Simulation summary

Compound, Space group, Case, Functional, Remark, Result
hexagonal YCu₄Ga₆, "P6̄m2, No. 187", "silicon incorporated on the gallium sublattice (12-fold site), 16.7% Si", LDA, -, density of electronic states g(E) within roughly 0.4 eV on either side of the Fermi level 0.294 states/eV per atom
tetragonal LaCuAuGe₂, "I4̄m2, No. 119", "neutral gold-on-lanthanum antisite defect, 25-atom cell, from the pure elements", r2SCAN, -, formation enthalpy 4.7 eV
monoclinic AgZnInTe₃, "Cm, No. 8", "(010)-oriented surface, 4.5 Å film", r2SCAN, -, surface energy σ 0.2 J/m2
rhombohedral CdIn₂SnO₆, "R3, No. 146", -, DSH, -, calculated largest energy gap near the Fermi level 3.578 eV; calculated energy separation between the highest filled and lowest empty states 3.578 eV
rhombohedral La₂PtSe, "R3̄m, No. 166", "sulfur incorporated on the selenium sublattice, 1 in 7", HSEsol, -, density of electronic states g(E) within roughly 0.4 eV on either side of the Fermi level 0.558 states/eV per atom
orthorhombic NaCdVO₄, "Cmcm, No. 63", "chlorine incorporated on the oxygen sublattice (2-fold site), 1 in 16", MGGAC, -, total magnetic moment per cell 0.982 μ_B; max. atomic spin moment ms 0.923 μ_B
orthorhombic VOF₂, "Pnn2, No. 34", -, PBEsol, -, max. atomic spin moment ms 0.768 μ_B
tetragonal In₃BiTe₄, "I4/mmm, No. 139", "(100)-oriented surface, 12.5 Å film", PBEsol, doubtful, density of electronic states g(E) within roughly 0.2 eV on either side of the Fermi level 0.458 states/eV per atom
cubic K₂MnH₆, "Fm3̄m, No. 225", "bismuth incorporated on the manganese sublattice, 1 in 4", HSE06, "doubtful: the run may have ended in a false, metastable or unconverged electronic or spin state", total magnetic moment per cell 8 μ_B
monoclinic Pd₄Ag, "C2/m, No. 12", "indium incorporated on the palladium sublattice (next to 4 Ag and 8 Pd), 1 in 28", r2SCAN, -, density of electronic states g(E) within roughly 0.4 eV on either side of the Fermi level 1.244 states/eV per atom
trigonal Li₂PdBr₆, "P3̄1m, No. 162", "2D sheet, 1 layer", HSEsol, -, ionization potential (IP) 7.9 eV
cubic BaMoO₃, -, "tellurium incorporated on the molybdenum sublattice, 1 in 8", r2SCAN+SOC, -, density of electronic states g(E) within roughly 0.4 eV on either side of the Fermi level 0.374 states/eV per atom
triclinic VSeSN₃Cl₂, "P1̄, No. 2", -, rev-vdW-DF2, -, "directional harmonic mean hole mass ⟨1/mh*⟩⁻¹ 2.246 mₑ; energy of mixing ΔE_mix (reference states: VS₂N₃Cl₂ and VSe₂N₃Cl₂, both in space group P1̄) -14.94 meV per atom"
rhombohedral BaSr₂Nb₂O₈, "R3m, No. 160", -, HSEsol, -, calculated band gap Eg 5.8 eV
triclinic Na₂CaP₂O₇, "P1̄, No. 2", "neutral missing phosphorus atom (site 1 of 2), 48-atom cell", SOGGA, -, calculated largest energy gap near the Fermi level 2.062 eV; calculated energy separation between the highest filled and lowest empty states 0.805 eV
monoclinic SrAg₂Te₂, "C2/c, No. 15", "(110)-oriented surface, 9.7 Å film", HISS, -, calculated Eg (direct) 2.072 eV